First-principles data

pair of neutral Hg and Tl atoms in vacuum, lowest-energy electronic state found; scalar-relativistic r²SCAN; HOMO eigenvalue at an interatomic distance of 1.6 Å -4.42 eV; HOMO eigenvalue at an interatomic distance of 1.8 Å -4.01 eV; HOMO eigenvalue at an interatomic distance of 2 Å -3.75 eV; HOMO eigenvalue at an interatomic distance of 2.2 Å -3.56 eV; HOMO eigenvalue at an interatomic distance of 2.4 Å -3.41 eV; HOMO eigenvalue at an interatomic distance of 2.6 Å -3.28 eV
CH₃CH* → CH₃C* + H* on Ru(10-15); harmonic transition-state theory on RPBE//rev-vdW-DF2; log10 k_fwd (s⁻¹) at 200 °C 10.2; log10 k_fwd (s⁻¹) at 300 °C 10.6; log10 k_fwd (s⁻¹) at 400 °C 11.0; common logarithm of the rate constant of the back reaction in s⁻¹ per site, at 300 °C and unit coverages 6.9
the gas-phase reaction TeH(NCO) → Te + HNCO; CCSD(T)//PBE0-D3(BJ) (remark: not checked against measurements; spin-orbit coupling is treated only roughly); ΔH_298K for the reaction 46.9 kJ mol⁻¹
Ge(111) with a monolayer of H (one on each outermost Ge atom), etch step (*Ge)3Ge(OH) + HF(g) → (*Ge)2GeF(OH) + *GeH (HF breaking the Ge-Ge back bond), supercell cross-section 1.25 nm²; HSE06-D3(BJ)//r²SCAN+rVV10 (remark: a structure isn't fully relaxed; its k-points omit Γ, so the gap may be too wide); computed band gap of the thin slab before the reaction step, including surface states 1.82 eV; pre-reaction highest occupied energy level of the slab with respect to vacuum -4.94 eV; energy of the lowest unoccupied state of the initial slab, referenced to vacuum -3.12 eV
amorphous Al₂O₃ with 7.2×10¹⁴ OH/cm², reaction O-H* + MoCl5 → O-MoCl4* + HCl at a full inhibitor layer of dichlorodimethylsilane (bound by SiMe2Cl2 + H* → SiC2H6Cl* + HCl; 3.6 per nm²), less one molecule per cell,, simulation cell cross-section 1.11 nm²; optB88-vdW//r²SCAN+rVV10 (remark: not checked against measurements; one patch of a glass that a learned potential made; the slab has a lower form); saddle-point energy relative to the isolated reactants 0.43 eV; E_a from the adsorbed state 1.30 eV; ΔE_TS, inhibited minus uninhibited surface, each at its best site 1.66 eV; reaction energy from the separated reactants to the adsorbed products -0.12 eV; reaction energy from the separated reactants to the separated products -0.44 eV
aqueous cleavage of the Si-C bond of Si(OH)3-C≡CH (a cluster model of a low-k film, as made or after a plasma) by water, extra explicit H2O: 3, medium: pure water, mechanism: associative; DLPNO-CCSD(T)/CBS//B3LYP-D4 plus ωB97M-V/SMD solvation (remark: this method missed its lab check); ΔG(separated reactants → reactant complex) at 25 °C 12.9 kJ mol⁻¹; G(TS1) − ΣG(isolated reactants) at 25 °C (Si–O bond formation and 2 H transfers) 95.5 kJ mol⁻¹; ΔG_IM relative to the sum of the isolated reactants (adduct intermediate, T = 25 °C) 86.6 kJ mol⁻¹; G_rel of TS2 (Si–C scission + 2 H transfers, 25 °C, zero at isolated reactants) 117.9 kJ mol⁻¹; free energy of the product complex with respect to the isolated reactants at 25 °C -47.2 kJ mol⁻¹
MgO [Fm-3m], B on Mg's site, charge -1, B relaxed off the site, no free-carrier scattering; HSE06 (partly with r²SCAN force constants) + T-matrix and Boltzmann transport (remark: the same calculation in r2SCAN missed its lab check on dopants that give free carriers; the defect's scattering is probably a little low); defect density required to reduce the lattice thermal conductivity by 10% at room temperature 1.8e+19 cm⁻³; defect density required to reduce the lattice thermal conductivity by 50% at room temperature 2.7e+20 cm⁻³
NH₂/NH-terminated amorphous Si₃N₄ (4.3 NH₂/nm², 4.3 NH/nm²), reaction Ru(tmm)(CO)3 → Ru(tmm)(CO)2* + CO (Ru(tmm)(CO)3 = tricarbonyl(trimethylenemethane)ruthenium) at a full inhibitor layer of benzoic acid (bound by PhCOOH + NH2* → C7H5O2* + NH3; 4.3 per nm²), less one molecule per cell,, 1.16 nm² surface unit cell, gas-phase pressure of 10 Pa; transition-state theory on rev-vdW-DF2//r²SCAN+rVV10 (remark: not checked against measurements; a higher saddle may lie on the way; from a constrained structure, not a true saddle; its edge-sharing tetrahedra may be unusually reactive; one patch of a glass that a learned potential made; the slab has a lower form; with estimated vibrations); lg(k/s⁻¹) for the reaction starting from the adsorbed state, 250 °C -17.4
single Ir atom on freestanding 1T-ZrS₂ monolayer with one S vacancy in the top S layer, at the first-order saddle point of the penetration path; r²SCAN+rVV10; energy required to deform the sheet 1.52 eV
low quartz (SiO₂), Mg-for-Si substitution (MgSi), net magnetization 0 μB (q = 0), 1 μB (q = -1); DD-r²SCAN (remark: it has rearranged away from the named sites; a lower electronic state was found; one vibration describes it poorly; from an extrapolated curve; such barriers missed their lab check, and real ones can be far lower); E_b,n (classical, CC diagram, q = 0 before capture) 0.05 eV
bare TiN(100), C atom (bonded to 3 H and Al; one of 2 alike) of intact adsorbed AlMe2(OiPr), coverage 0.86 per nm²; r²SCAN+rVV10; minimum C–H bond length 1.09 Å; maximum C–H bond length 1.10 Å; internuclear distance of the carbon-aluminum bond 1.98 Å; height above the topmost non-hydrogen atom of the adsorbate-free surface 2.8 Å
Ag [Fm-3m], Co substituting for Ag at an intrinsic stacking fault (ISF) on (111); r2SCAN meta-GGA (remark: this method missed its lab check); change in fault energy per 1% of sites, estimated for a dilute random solid solution 3.6 mJ/m²
gaseous ZrF4, from the crystal with space group P42/m, 8 formula units per primitive cell; rev-vdW-DF2; permanent dipole moment 0.00 D; lowest harmonic wavenumber 159 1/cm
amorphous In-Ga-Zn oxide (In:Ga:Zn = 1:1:4), O atom (bonded to 4 Zn; to 1 Ga and 3 Zn without the defect; 2.60 Å from the defect) at an O vacancy (charge +2; the missing O was bonded to 1 Ga and 3 Zn; nearest metals Zn at 2.2 Å, Zn at 2.4 Å, Ga at 2.4 Å, Zn at 2.6 Å and Ga at 3.1 Å); r2SCAN meta-GGA (remark: such values missed their lab check; a learned potential made the glass; the sign means little, as η is near 1); C_Q (e²qQ/h) of ¹⁷O -1.90 MHz; quadrupolar asymmetry parameter η_Q 0.95
bare InN(10-10) surface, reaction Ga(CH3)3(g) → Ga(CH3)2* + CH3* (dissociative adsorption; Ga(CH3)2 goes to the N atom and CH3 to the In atom) at two bonded surface atoms (bare In and bare N), periodic surface cell, 1.61 nm²; r²SCAN+rVV10; zero-point correction to E_a from the adsorbed state -0.03 eV; zero-point energy correction to the transition-state energy relative to the separated reactants 0.02 eV; ZPE shift of the initial-state adsorption energy (before reaction) 0.04 eV; zero-point energy correction to the reaction energy from the separated reactants to the product 0.06 eV
P21/m AuAl(010) with one adsorbed N atom per cell, 160 Å² surface cell, cell with β = 92°; LAK + Boltzmann transport (remark: the same calculation in r2SCAN missed its lab check on pure metals; includes a change of the whole surface's reconstruction; a wider cell would probably scatter more); 1 − p, with p the Fuchs specularity parameter (0 for specular reflection) 0.503; surface-scattering contribution to the resistivity–thickness product per surface, thick-film limit, averaged over current directions 10.25 μΩ cm nm; excess resistivity × film thickness per surface, thick-film limit, for current flow along [100] 11.77 μΩ cm nm; added resistivity times thickness per surface of a thick film (current perpendicular to [100]) 8.63 μΩ cm nm; diffuse electron scattering cross section per defect 43.0 Å²; ρt (defective) − ρt (clean), scaled to an areal defect density of 1 nm⁻² 8.78 μΩ cm nm
W [Im-3m], interstitial W at the 1/2⟨111⟩ screw dislocation, Burgers vector 1/2⟨111⟩, line along ⟨111⟩, one defect per 8.2 Å of line; RPBE on PBEsol geometries (remark: the same calculation in r2SCAN missed its lab check; may not be converged with the cell's size); binding energy to the dislocation (positive = attractive) 3.27 eV
Si [Fd-3m], Si vacancy in the core of the 30° partial dislocation of Shockley type, Burgers vector 1/6⟨112⟩, line along ⟨110⟩, glide plane (111), core structure: glide set, with its core atoms paired along the line, one defect per 15.4 Å of line; dielectric-dependent r²SCAN hybrid on r²SCAN geometries (remark: the same calculation in r2SCAN missed its lab check); E_b to the dislocation (q = 0, E_b > 0 attractive) 1.81 eV
wz-AlN:Mg,Ti with 25% Mg and 25% Ti as percentages of all cation sites, single-domain, fully relaxed Al₂₄Mg₁₂Ti₁₂N₄₈ supercell, one special quasi-random structure; DFT-LDA (remark: not checked against measurements); 33 component of the piezoelectric stress tensor e 2.37 C m⁻²; 31 component of the piezoelectric stress tensor e -0.65 C m⁻²; 15 component of the piezoelectric stress tensor e -0.23 C m⁻²; e31,f -2.32 C m⁻²
Ti [P6₃/mmc], (0001) intrinsic stacking fault of type I2 with an B interstitial; r2SCAN meta-GGA (remark: not checked against measurements; the reference site may not be converged); defect–fault interaction energy at the energetically preferred fault site, negative if attractive -0.493 eV
gas-phase reaction H2O + Si(NH2)4 → NH3 + Si(OH)(NH2)3, second reactant: a molecular model of an amino group; surface modeled: silicon nitride; ωB97X-D3(BJ); entropy of activation at 298 K with respect to the free reactants (singlet channel, 1 bar standard state) -146.3 J/(mol K); ZPE contribution to ΔH‡ relative to the separated reactants on the singlet surface 4.0 kJ mol⁻¹
bare TiSi₂ (001) substrate (C54 phase), Si atom (bonded to 3 C and Cl) of intact adsorbed SiMe3Cl, surface coverage 0.64 nm⁻²; r²SCAN+rVV10 (remark: the thin slab distorts; the surface is metastable, as it has a lower form; at best metastable, as a reacted form is lower); minimum Si–C bond length 1.85 Å; maximum Si–C bond length 1.87 Å; internuclear distance of the silicon-chlorine bond 2.14 Å; height above the topmost non-hydrogen atom of the adsorbate-free surface 3.7 Å
Pb₂ZrTiO₆ [R3m], Bi-for-Pb substitution (BiPb), Wyckoff 3a site with 9 O neighbours, mean distance 2.77 Å, under the most favourable growth conditions, Δμ_Bi = 0 eV and Δμ_Pb = -0.34 eV relative to the elemental phases; r²SCAN with HSE06 band edges (remark: a lower state may be missing; not checked against measurements); energy of formation for net charge +1 with the electron chemical potential at the VBM -1.89 eV; energy of formation for net charge -1 with the electron chemical potential at the VBM 4.93 eV; E_form (E_F at midgap) 0.05 eV
complexation reaction [SbF₅(H₂O)] + F⁻ ⇌ [SbF₆]⁻ + H₂O in aqueous solution; r²SCAN-D4/SMD//B3LYP-D4 with no outer waters (remark: the same calculation in ωB97M-V/SMD missed its lab check; the method's mean absolute error on like measurements is 8.8 log units); log₁₀ K_bind (25 °C) 28.9
Ir(111) surface with a 1/4 ML (2×2) oxygen overlayer in fcc hollow sites, O atom (in O2; bonded to O, and to 2 Ir of the surface) of reacted O3 (split into O2 (on Ir) and O (on Ir)), surface coverage 0.98 nm⁻²; RPBE ΔSCF on r²SCAN+rVV10 geometries (remark: not checked against measurements; other products may be lower); O 1s XPS chemical shift referenced to O bonded to O in gas-phase O₃, with the work function of the surface without adsorbate added -4.76 eV
amorphous indium gallium zinc oxide with an atomic ratio of In:Ga:Zn = 5:1:3, O atom (bonded to 4 In at 2.13 to 2.30 Å), quenched, defect-free, sample ID 2; r2SCAN meta-GGA (remark: such values missed their lab check; a learned potential made the glass); C_Q (e²qQ/h) of ¹⁷O -2.78 MHz; quadrupolar asymmetry parameter η_Q 0.42
reaction SiHCl₂(a) → SiCl₂(a) + H(a) on IrSi(011), Si termination, b < a < c axis convention; harmonic transition-state theory on RPBE//rev-vdW-DF2 (remark: a lower path, on which other bonds change too, may exist); log10 k_fwd (s⁻¹) at 200 °C 8.7; log10 k_fwd (s⁻¹) at 300 °C 9.5; log10 k_fwd (s⁻¹) at 400 °C 10.1; common logarithm of the rate constant of the back reaction in s⁻¹ per site, at 300 °C and unit coverages 6.9
HfZrO₄ [Pc], H interstitial (Hᵢ), chemically ordered alloy, most stable configuration at every charge state; DD-r²SCAN (remark: not checked against measurements); algebraically smallest eigenvalue of P_ij, the elastic dipole tensor, in the -1 charge state with E_F at the valence-band edge (positive if the crystal expands) -2.1 eV; intermediate principal double-force moment of the defect (elastic dipole, positive = expansive), charge -1, Fermi level at the top of the valence band 6.1 eV; largest principal value of the elastic dipole tensor in charge state -1 with the Fermi level at the VBM (positive for lattice expansion) 9.5 eV
ScAl [Pm-3m], V_Al–F complex; r²SCAN+rVV10 on rescaled r²SCAN geometries (remark: not checked against measurements); log10 of the vacancy-to-host-atom ratio at which half of the fluorine is trapped at 100 °C -18.8; log10 of the vacancy-to-host-atom ratio at which half of the fluorine is trapped at 400 °C -10.5; log10 of the vacancy-to-host-atom ratio at which half of the fluorine is trapped at 800 °C -6.7
H interstitial near the m-HfO₂(001)/a-SiO₂ interface, 1.5 Å into the amorphous SiO2 from interface 1, bonded to 1 O at charge +1, bonded to 1 Hf + 1 Si at charge -1, Fermi level at the VBM of monoclinic HfO2, against H2 molecules; HSE06 hybrid DFT (remark: one site in one model; not checked against measurements); formation energy for a defect charge of +1 -3.53 eV; formation energy for a defect charge of -1 4.56 eV
previously bare (111) facet of bixbyite-phase Y₂O₃ on which O atoms at an areal density of 3.1 nm⁻² have each been replaced with 2 Cl, 1.94 nm^2 surface supercell; rev-vdW-DF2//r²SCAN+rVV10 (remark: a rebuilt layer, which a real surface needn't reach); shift of the vacuum level from the unmodified surface, relative to the potential deep in the slab 1.38 eV
elementary step (CH₃)₃CN* → CH₃C(CH₂)(CH₃)N* + H* on the N-terminated (10-11) surface of ε-phase TaN; harmonic transition-state theory on optB88-vdW//rev-vdW-DF2 (remark: the same calculation in rev-vdW-DF2 missed its lab check on barriers); log10 k_fwd (s⁻¹) at 200 °C 0.6; log10 k_fwd (s⁻¹) at 300 °C 2.6; log10 k_fwd (s⁻¹) at 400 °C 4.0; common logarithm of the rate constant of the back reaction in s⁻¹ per site, at 300 °C and unit coverages -1.6